Task: estimate the PBEsol on HSE06 geometries result for Be_{Al} in 2H-AlN (charge 0, spin 1/2, about C3v symmetry, nucleus: N with 1 Be at 1.72 Å and 3 Al at 1.89 to 1.91 Å, 3.23 Å from the atom with the most spin, mean of 3 alike).
Answer: isotropic ¹⁴N hyperfine coupling a 1.63 MHz, axial ¹⁴N hyperfine coupling b (A∥ = a + 2b) 1.88 MHz, quadrupole coupling eQVzz/h of ¹⁴N -0.41 MHz and net spin on the atom (in its Voronoi cell) 0.035 electrons